At the DFT-HSE06 level, the point defect Cu_La in hexagonal La2O3 in P-3m1, #164 (charge +1, spin 1/2, about C1 symmetry, nucleus: La with 7 O at 2.34 to 2.82 Å, 2.73 Å from the atom with the most spin) (remark: a lower, rearranged state exists; the isotropic part lacks core polarization) shows an isotropic hyperfine constant a_iso of ¹³⁹La of -11.8 MHz and an anisotropic ¹³⁹La hyperfine coupling constant b (A∥ = a + 2b) of -1.23 MHz.
At the r2SCAN on HSE06 geometries level, La on Al's site next to a vacancy of O in α-Al2O3 in R-3c (charge +1, spin 1/2, about C1 symmetry, nucleus: La with 10 O at 2.15 to 3.00 Å, part of the defect, 2.99 Å from the atom with the most spin) (remark: the isotropic part lacks core polarization) shows an isotropic hyperfine constant a_iso of ¹³⁹La of 579 MHz and an anisotropic ¹³⁹La hyperfine coupling constant b (A∥ = a + 2b) of 75.9 MHz.
According to PBEsol on HSE06 geometries, the La_Hf–H_i pair in zircon-type HfO4Si (charge -1, spin 1/2, about C1 symmetry, nucleus: La with 8 O at 2.31 to 2.50 Å and 1 H at 2.62 Å, part of the defect, 2.62 Å from the atom with the most spin) (remark: this charge is never the stable one; the isotropic part lacks core polarization) has an isotropic hyperfine constant a_iso of ¹³⁹La of -15.5 MHz and an anisotropic ¹³⁹La hyperfine coupling constant b (A∥ = a + 2b) of -0.46 MHz.
According to DD-PBE0 on HSE06 geometries, La on Hf's site next to Ta on Hf's site in monoclinic HfO2 in P21/c (charge +1, spin 1/2, about C1 symmetry, nucleus: La with 7 O at 2.29 to 2.42 Å, part of the defect, 2.35 Å from the atom with the most spin) (remark: the isotropic part lacks core polarization) has an isotropic hyperfine constant a_iso of ¹³⁹La of 121 MHz and an anisotropic ¹³⁹La hyperfine coupling constant b (A∥ = a + 2b) of 39.7 MHz.
At the PBEsol on HSE06 geometries level, the La_Hf–Mg_Hf pair in HfO4Zr in Pc, #7 (polar orthorhombic phase, Hf and Zr in alternate (001) planes, charge 0, spin 1/2, about C1 symmetry, nucleus: La with 8 O at 2.20 to 2.98 Å, part of the defect, 4.46 Å from the atom with the most spin) (remark: a lower, rearranged state exists; the isotropic part lacks core polarization) shows an isotropic hyperfine constant a_iso of ¹³⁹La of 0.39 MHz and an anisotropic ¹³⁹La hyperfine coupling constant b (A∥ = a + 2b) of 1.10 MHz.
According to PBEsol on HSE06 geometries, La on Zr's site next to a vacancy of O in monoclinic ZrO2 in P21/c (charge 0, spin 1/2, on the O site with 3 Zr at a mean 2.09 Å, about C1 symmetry, nucleus: La with 7 O at 2.24 to 3.13 Å, part of the defect, 3.38 Å from the atom with the most spin) (remark: hardly checked against measurements for such a metal; the isotropic part lacks core polarization) has an isotropic hyperfine constant a_iso of ¹³⁹La of 327 MHz and an anisotropic ¹³⁹La hyperfine coupling constant b (A∥ = a + 2b) of 37.8 MHz.